Calculated properties

Q: What does r2SCAN give for KNaPtO2 in #59?
A: The volume is 15.5 Å³/atom.

Q: What does r2SCAN give for CaPd3Se4 in Pm-3n?
A: The volume is 21.4 Å³/atom.